Calculated properties

Task: estimate the PW91 result for the (101) surface of Hf2N2O in I4/mmm (3.7 Å film).
Answer: conduction band minimum below the vacuum level 2.30 eV

Q: What does HSE06 hybrid DFT give for a sheet of ZrPtS2Se2 (remark: doubtful)?
A: The conduction band minimum below the vacuum level is 5.02 eV.

Q: What does DFT (PBEsol) give for a (10-10) slab of wurtzite GaAs (6.9 Å thick film)?
A: The conduction band minimum below the vacuum level is 3.94 eV.
In the lab, GaAs (F-43m) shows an electron affinity of 4.07 eV (p-type).

Q: What does rev-vdW-DF2 give for a 2D form of orthorhombic SnO in Pmn2_1 (layer count 3)?
A: The conduction band minimum below the vacuum level is 3.36 eV.
As measured, SnO (P4/nmm) has an electron affinity of 3.8 eV (printed film about 4 nm thick, UPS).

Q: What does DFT (PBEsol) give for the (100) surface of Ga2AlP3 in I-4m2 (3.9 Å film)?
A: The conduction band minimum below the vacuum level is 3.76 eV.

Q: What does RPBE give for a (11-20) slab of rhombohedral perovskite GaLaO3 (11.2 Å thick film)?
A: The conduction band minimum below the vacuum level is 3.17 eV.

Q: What does DFT (PBE) give for a (100) slab of orthorhombic AlGa2NP2 in Imm2 (7.2 Å thick film)?
A: The conduction band minimum below the vacuum level is 4.57 eV.

Task: estimate the DFT (PBE) result for a sheet of CdTiCl6.
Answer: conduction band minimum below the vacuum level 5.83 eV

Q: What does PBE+D3(BJ) give for a (110) slab of monoclinic Ag3KSe2 in C2/m (12.7 Å thick film)?
A: The conduction band minimum below the vacuum level is 3.28 eV.

Q: What does DFT (PBEsol) give for a (001) slab of beta-AlGaO3 (5.6 Å thick film)?
A: The conduction band minimum below the vacuum level is 4.58 eV.

Q: What does DFT (PBEsol) give for tungsten replacing molybdenum (WMo) in a sheet of MoTe2 (1 in every 12 substituted)?
A: The conduction band minimum below the vacuum level is 3.74 eV.

Task: estimate the DFT-LDA result for a (100) slab of TiO2-II (9.1 Å thick film).
Answer: conduction band minimum below the vacuum level 5.65 eV
As measured, TiO2 (phase not stated) has an electron affinity of 3.9 eV.